Computed values

| formula | space group | case | method | remark | result |
|---|---|---|---|---|---|
| Au5Pd4 | - | slab model of the (001) surface, about 12 Å thick ({100} on the underlying cubic axes) | HSE06 hybrid DFT | - | DOS near E_F (about ±0.2 eV) 0.339 states/eV per atom |
| MgScPtAu | F-43m | - | HSE06 hybrid DFT | - | DOS near E_F (about ±0.2 eV) 0.405 states/eV per atom; avg. Fermi velocity v_F 9.525 10⁵ m/s |
| (1 0 0)-oriented tetragonal RhIrW2 surface | I4/mmm | 9.7 Å film | r²SCAN+D3(BJ) | - | DOS near E_F (about ±0.2 eV) 0.728 states/eV per atom |
| tetragonal Mo5V4Ta | P4/mmm | - | r2SCAN meta-GGA | - | DOS near E_F (about ±0.2 eV) 0.762 states/eV per atom |
| (11-20)-oriented rhombohedral GaZnAu4Sc2 surface | R-3m | 11.5 Å film | r2SCAN meta-GGA | - | DOS near E_F (about ±0.2 eV) 0.516 states/eV per atom |
| (1 0 0)-oriented tetragonal Ga2Y2Mg surface | P4/mbm | 3.7 Å film | r2SCAN meta-GGA | - | DOS near E_F (about ±0.2 eV) 1.052 states/eV per atom |
| (1 0 1)-oriented tetragonal Sn3Y4La2O2 surface | I4/mmm | 13.7 Å film | HSE06 hybrid DFT | - | DOS near E_F (about ±0.2 eV) 0.448 states/eV per atom |
| (1 1 0)-oriented cubic GaCuHf2 surface | Fm-3m | 4.6 Å film | HSE06 hybrid DFT | - | DOS near E_F (about ±0.2 eV) 0.954 states/eV per atom |
| HfNb2Si2 | - | (100) film, about 10 Å thick (on the ordered crystal's own axes) | vdW-DF-cx | - | DOS near E_F (about ±0.2 eV) 0.774 states/eV per atom |
| Hf4Pd | I4/mmm | - | MVS | - | DOS near E_F (about ±0.2 eV) 0.786 states/eV per atom |
| (1 1 0)-oriented tetragonal In3Sr2Ba surface | P4/mmm | 8.6 Å film | HSE06 hybrid DFT | - | DOS near E_F (about ±0.2 eV) 0.761 states/eV per atom |
| IrTa | - | slab model of the (101) surface, about 11 Å thick ({210} on the underlying cubic axes), with Rh for the outermost Ir | HSE06 hybrid DFT | - | DOS near E_F (about ±0.2 eV) 0.708 states/eV per atom |
| trigonal GaIn2La3 | P-3m1 | - | HSE06 hybrid DFT | - | DOS near E_F (about ±0.2 eV) 0.337 states/eV per atom |
| Au3In2Bi2 | C2/m | (001) surface, 17.2 Å film | HSE12s | - | DOS near E_F (about ±0.2 eV) 0.312 states/eV per atom |
| (1 1 0)-oriented tetragonal RuTa4 surface | I4/m | 10.2 Å film | MGGAC | - | DOS near E_F (about ±0.2 eV) 0.932 states/eV per atom |
| (0 1 0)-oriented trigonal NiCa2C2 surface | P-3m1 | 6.6 Å film | r2SCAN meta-GGA | - | DOS near E_F (about ±0.2 eV) 0.404 states/eV per atom |
| (10-10)-oriented trigonal SrBa surface | P-3m1 | 7.4 Å film | MS0 | doubtful | DOS near E_F (about ±0.2 eV) 1.946 states/eV per atom |
| Zr3SiO | Cmcm | (100) surface, 5.2 Å film | r2SCAN meta-GGA | - | DOS near E_F (about ±0.2 eV) 0.560 states/eV per atom |
| (0 1 0)-oriented orthorhombic Ag2CoSc3 surface | Cmmm | 13.7 Å film | HSE06 hybrid DFT | - | DOS near E_F (about ±0.2 eV) 0.615 states/eV per atom |
| NbW2 | Cmmm | - | GGA-PBEsol | - | DOS near E_F (about ±0.2 eV) 0.437 states/eV per atom |
| (1 0 0)-oriented tetragonal Zn4Pd2Y surface | P4_2/mnm | 11.0 Å film | DFT-LDA | - | DOS near E_F (about ±0.2 eV) 0.483 states/eV per atom |
| Ni2AgAl3 | P3m1 | (11-20) surface, 8.3 Å film | DFT-LDA | - | DOS near E_F (about ±0.2 eV) 0.652 states/eV per atom |
| (1 0 1)-oriented tetragonal Pd4CoFe surface | P4/mmm | 10.5 Å film | GGA-PBEsol | - | DOS near E_F (about ±0.2 eV) 0.908 states/eV per atom; spin polarisation in the vicinity of the Fermi level -67.48 %; highest spin moment of any atom 3.097 Bohr magnetons |
| BaSrIrGa | R3m | (11-20) surface, 6.5 Å film | GGA-PBEsol | - | DOS near E_F (about ±0.2 eV) 0.807 states/eV per atom |
| HfTaGe | P4/nmm | - | OFR2 | - | DOS near E_F (about ±0.2 eV) 0.383 states/eV per atom |
| (1 0 0)-oriented tetragonal Bi2CoLa4 surface | I4/mmm | 5.0 Å film | HSE06 hybrid DFT | - | DOS near E_F (about ±0.2 eV) 0.442 states/eV per atom |
| Mg2PdSn2 | I41/amd | - | GGA-PBEsol | - | DOS near E_F (about ±0.2 eV) 0.248 states/eV per atom; Hill-averaged shear modulus G_H 29.08 GPa; E_Hill 76.64 GPa; second-order elastic constant C11 112.2 GPa; second-order elastic constant C12 43.38 GPa; second-order elastic constant C13 60.45 GPa |
| (0 0 1)-oriented monoclinic ZnAgNiLa2 surface | P2_1/m | 13.8 Å film | GGA-PBEsol | - | DOS near E_F (about ±0.2 eV) 0.806 states/eV per atom |
| Rh5In6 | Immm | (001) surface, 13.6 Å film | HSE06 hybrid DFT | - | DOS near E_F (about ±0.2 eV) 0.322 states/eV per atom |
| (10-11)-oriented hexagonal Ni6VGe6 surface | P6/mmm | 11.3 Å film | r2SCAN meta-GGA | - | DOS near E_F (about ±0.2 eV) 0.593 states/eV per atom; spin polarisation in the vicinity of the Fermi level -30.96 %; highest spin moment of any atom 2.349 Bohr magnetons |
| (1 0 0)-oriented orthorhombic Zn4ZrHf surface | Immm | 4.3 Å film | HSE06 hybrid DFT | - | DOS near E_F (about ±0.2 eV) 0.958 states/eV per atom |
| (1 1 0)-oriented tetragonal Al8Ti surface | I4/mmm | 12.2 Å film | r2SCAN meta-GGA | - | DOS near E_F (about ±0.2 eV) 0.508 states/eV per atom |